Computed values

Within one-shot HSE06 on r²SCAN+rVV10 orbitals and geometries, an unsupported ultrathin film of rutile-phase TiO2 (P42/mnm) consisting of 10 cation planes parallel to (001) (2×2 cell, with 4 HF taken up on each face per 84 Å² cell) (remark: not checked against measurements; these methods wrongly put other TiO2 phases below rutile) is found to have an energy with respect to bulk rutile (P42/mnm) and gas-phase HF at 0 K of -15.5 meV per cation.